W in Im-3m; r2SCAN; average DOS within approximately ±0.2 eV of the Fermi level: 0.395 states/eV per atom; mean Fermi speed: 8.559 10⁵ m/s; G<sub>VRH</sub>: 161.1 GPa; Young's modulus (Voigt–Reuss–Hill average): 413.8 GPa; stiffness matrix element C11: 554.5 GPa; stiffness matrix element C12: 202.5 GPa [measured: shear modulus 150 GPa, Young's modulus 411 GPa (isotropic), C11 501 GPa (bcc), C12 207 GPa (single crystal)]